crystal & symmetry & experiment & theory & result \\
\hline
Cs2Hg2CdTe4 & Ibam & - & hybrid DFT (HSE06) & theoretical E$_g$^dir 2.19 eV \\
MgCAs$_2$ & I$\bar{4}$2d & - & hybrid DFT (HSE06) & theoretical E$_g$^dir 0.40 eV; density 4.47 g/cm3 \\
ordered BSe$_{0.5}$S$_{0.5}$ & R3m & - & DFT (r2SCAN) & theoretical E$_g$^dir 3.46 eV \\
Th3P4-type Zr$_3$N$_4$ & - & band gap = 1.6 eV (cubic Th3P4 type, direct; spectroscopy combined with theory, soft X-ray spectroscopy) & hybrid DFT (HSE06) & theoretical E$_g$^dir 1.56 eV \\
YSe2 & P21/c & - & hybrid DFT (HSE06) & theoretical E$_g$^dir 1.61 eV \\
colquiriite-type LiSrGaF6 & P-31c & - & DFT-PBE & theoretical E$_g$^dir 6.38 eV \\
CsAu$_3$Se$_2$ & P$\bar{3}$m1 & - & hybrid DFT (HSE06) & theoretical E$_g$^dir 2.65 eV \\
CaGa$_2$P$_2$ & P6$_3$/mmc & density = 3.853 g/cm³ (hexagonal, single crystal, 200 K, X-ray density) & hybrid DFT (HSE06) & theoretical E$_g$^dir 1.55 eV; density 3.80 g/cm3; formation energy with respect to competing phases -32 meV per atom \\
3R-ZrCl2 & R3m & - & r2SCAN+D4 & theoretical E$_g$^dir 1.58 eV \\
Mg$_2$AlSbN$_4$ & Pc & - & hybrid DFT (HSE06) & theoretical E$_g$^dir 3.41 eV \\
Ba3AlAs3 & Cmce & - & DFT (r2SCAN) & theoretical E$_g$^dir 1.00 eV \\
LiAgIn2Te4 & P2221 & - & hybrid DFT (HSE06) & theoretical E$_g$^dir 1.57 eV \\
CaCO$_2$(SO$_4$) & C2 & - & hybrid DFT (HSE06) & theoretical E$_g$^dir 7.22 eV \\
Tl$_2$BaHgF$_6$ & R$\bar{3}$ & - & DFT-PBEsol & theoretical E$_g$^dir 3.05 eV \\
LuCd2NbO6 & R3 & - & hybrid DFT (HSE06) & theoretical E$_g$^dir 4.10 eV; density 7.57 g/cm3 \\
LiLu2NbO6 & P21/c & - & hybrid DFT (HSE06) & theoretical E$_g$^dir 5.31 eV; density 7.75 g/cm3; formation energy with respect to competing phases 50 meV per atom \\